DFT results

Compound & System & Functional & Remark & Result \\
\hline
clean W(110) surface & reaction Hf(NEtMe)4 → Hf(NEtMe)3* + NEtMe* (Hf(NEtMe)4 = tetrakis(ethylmethylamido)hafnium) at a full inhibitor layer of butylphosphonic acid (bound by BuPO3H2 → PC4H10O3* + ½ H2; 5.4 per nm²), less one molecule per cell,, simulation cell cross-section 1.48 nm² & r2SCAN+rVV10 & not checked against measurements; a surface atom is drawn up, over an unknown barrier; from a constrained structure, not a true saddle; its electronic state is in doubt; the inhibitors move aside, over an unknown barrier; the reference layer relaxed to a lower form & E$_{TS}$ relative to the separated reactants 11.20 eV; reaction barrier from the adsorbed state 11.91 eV; increase in TS energy caused by the inhibitor, relative to the uninhibited surface, each at its best site 14.47 eV \\
a-SiO$_{2}$ (4.1 OH/nm²) & reaction O-H* + MoCl5 → O-MoCl4* + HCl at a full inhibitor layer of ethanol (bound by EtOH + OH* → C2H5O* + H2O; 3.4 per nm²), less one molecule per cell,, simulation cell cross-section 1.45 nm² & r2SCAN+rVV10 & not checked against measurements; from a constrained structure, not a true saddle; one patch of a glass that a learned potential made; the slab has a lower form & E$_{TS}$ relative to the separated reactants -0.36 eV; reaction barrier from the adsorbed state 0.72 eV; increase in TS energy caused by the inhibitor, relative to the uninhibited surface, each at its best site 0.05 eV \\
monoclinic ZrO$_{2}$(-111), hydroxylated (4.5 bridging OH per nm²) & reaction O-H* + MoO2Cl2 → O-MoO2Cl* + HCl at a full inhibitor layer of butanal (bound by butanal + H* → C4H9O*; 3.0 per nm²), less one molecule per cell,, simulation cell cross-section 1.33 nm² & rev-vdW-DF2//r2SCAN+rVV10 & not checked against measurements; from a constrained structure, not a true saddle; the products lie above the transition state & E$_{TS}$ relative to the separated reactants -1.07 eV; increase in TS energy caused by the inhibitor, relative to the uninhibited surface, each at its best site 0.64 eV \\
amorphous Al2O3 with 7.2 OH per nm² & reaction O-H* + MoO2Cl2 → O-MoO2Cl* + HCl at a full inhibitor layer of benzotriazole (bound by benzotriazole + OH* → C6H4N3* + H2O; 3.6 per nm²), 1.11 nm² cell & r2SCAN+rVV10 & not checked against measurements; one patch of a glass that a learned potential made; the slab has a lower form & E$_{TS}$ relative to the separated reactants 0.98 eV; reaction barrier from the adsorbed state 1.48 eV; energy change of reaction from isolated reactants to adsorbed products 0.47 eV; overall energy change of reaction from isolated reactants to isolated products 1.00 eV \\
clean Ru(0001) surface & reaction C4H9S* + H2 → BuSH + H* at a full inhibitor layer of butanethiol (bound by BuSH → C4H9S* + ½ H2; 5.7 per nm²), simulation cell cross-section 1.57 nm² & RPBE//r2SCAN+rVV10 & r2SCAN+rVV10 missed its lab check on layers' densities and losses; a higher saddle may lie on the way; a lower path may exist; the saddle may be that of another motion & E$_{TS}$ relative to the separated reactants 1.06 eV; largest local barrier along the path, from an on-path minimum 1.21 eV \\
a-HfO$_{2}$ (6.7 OH/nm²) & reaction [C6H5N]H* + Hf(NMe2)4 → [C6H5N]Hf(NMe2)3* + HNMe2 (Hf(NMe2)4 = tetrakis(dimethylamido)hafnium) at a full inhibitor layer of aniline (bound by aniline + OH* → C6H6N* + H2O; 4.2 per nm²), simulation cell cross-section 1.19 nm² & HSE06-D3(BJ)//r2SCAN+rVV10 & not checked against measurements; a higher saddle may lie on the way; an unconfirmed saddle; one patch of a glass that a learned potential made & E$_{TS}$ relative to the separated reactants 1.14 eV; reaction barrier from the adsorbed state 1.94 eV \\
Cu$_{2}$O(100) with 5.6 bridging OH/nm² (model of native copper oxide) & reaction O-[C4H12NSi]* + MoCl5 → O-MoCl4* + [C4H12NSi]Cl at a full inhibitor layer of bis(dimethylamino)dimethylsilane (bound by SiMe2(NMe2)2 + H* → SiC4H12N* + C2H7N; 1.4 per nm²), simulation cell cross-section 1.43 nm² & r2SCAN+rVV10 & not checked against measurements & E$_{TS}$ relative to the separated reactants -0.50 eV; reaction barrier from the adsorbed state 2.01 eV; energy change of reaction from isolated reactants to adsorbed products -1.62 eV; overall energy change of reaction from isolated reactants to isolated products -1.68 eV \\
a-Si$_{3}$N$_{4}$ slab terminated by NH$_{2}$ (4.3 nm⁻²) and NH (4.3 nm⁻²) & reaction N-H* + Hf(NO3)4 → N-Hf(NO3)3* + HNO3 at a full inhibitor layer of acetic acid (bound by AcOH + NH2* → C2H3O2* + NH3; 4.3 per nm²), less one molecule per cell,, simulation cell cross-section 1.16 nm² & r2SCAN+rVV10 & not checked against measurements; its edge-sharing tetrahedra may be unusually reactive; one patch of a glass that a learned potential made; the slab has a lower form & E$_{TS}$ relative to the separated reactants -0.15 eV; reaction barrier from the adsorbed state 1.32 eV; increase in TS energy caused by the inhibitor, relative to the uninhibited surface, each at its best site 0.63 eV; energy change of reaction from isolated reactants to adsorbed products -0.93 eV; overall energy change of reaction from isolated reactants to isolated products -0.28 eV \\
bare TiN(100) & reaction Mo(PhEt)2 → Mo(PhEt)* + PhEt* (Mo(PhEt)2 = bis(ethylbenzene)molybdenum) at a full inhibitor layer of bis(dimethylamino)dimethylsilane (bound by SiMe2(NMe2)2 → SiC4H12N* + C2H6N*; 1.1 per nm²), 1.78 nm² cell & optB88-vdW//r2SCAN+rVV10 & not checked against measurements; a structure isn't fully relaxed; from a constrained structure, not a true saddle & E$_{TS}$ relative to the separated reactants 3.57 eV; increase in TS energy caused by the inhibitor, relative to the uninhibited surface, each at its best site 3.73 eV \\
clean Cu(111) surface & reaction HfCp(NMe2)3 → C11H22HfN3* + H* (by C-H scission; HfCp(NMe2)3 = (cyclopentadienyl)tris(dimethylamido)hafnium) at a full inhibitor layer of 2,2,6,6-tetramethyl-3,5-heptanedione (enol) (bound by Hthd → C11H19O2* + ½ H2; 1.3 per nm²), simulation cell cross-section 1.48 nm² & optB88-vdW//r2SCAN+rVV10 & not checked against measurements; the inhibitors move aside, over an unknown barrier & E$_{TS}$ relative to the separated reactants -0.12 eV; reaction barrier from the adsorbed state 1.12 eV; increase in TS energy caused by the inhibitor, relative to the uninhibited surface, each at its best site 0.41 eV \\
amorphous Si$_{40}$C$_{44}$H$_{60}$ (SiC:H, [H] = 42 at.%) & reaction Si-C + H2O → Si-OH + H-C of one molecule with one Si-C bond, mean value for 3 representative bonds & rev-vdW-DF2 on r2SCAN+rVV10 geometries & barely checked against measurements; the glass is a bond-switching model; probably about 0.2 eV too low, to judge by coupled cluster on molecules & TS energy (relative to the isolated molecule and bare glass) 2.53 eV; activation energy E$_{a}$ from the lowest-energy pre-reaction state at the bond 2.76 eV \\
amorphous Si$_{4}$O$_{5}$N$_{2}$ network & reaction Si-O + H2O → Si-OH + H-O of one molecule with one Si-O bond, one bond chosen as representative, 1.61 Å long, coordination 3 O + 1 N at the attacked Si and 2 Si at the leaving O, angle at that O 149° & r2SCAN on r2SCAN+rVV10 geometries & barely checked against measurements; a learned potential made the glass; probably about 0.2 eV too low, to judge by coupled cluster on molecules & TS energy (relative to the isolated molecule and bare glass) 2.06 eV; activation energy E$_{a}$ from the lowest-energy pre-reaction state at the bond 2.01 eV \\